Q: What does PBEsol on HSE06 geometries give for Si on Al's site next to interstitial N in wurtzite AlN (space group P63mc) (charge +1, spin 1/2, about Cs symmetry, nucleus: Al with 5 N at 1.85 to 2.20 Å, 2.2 Å from the atom with the most spin, mean of 2 alike)?
A: The quadrupole coupling eQVzz/h of ²⁷Al is 12.0 MHz and the net spin on the atom (in its Voronoi cell) is 0.021 electrons.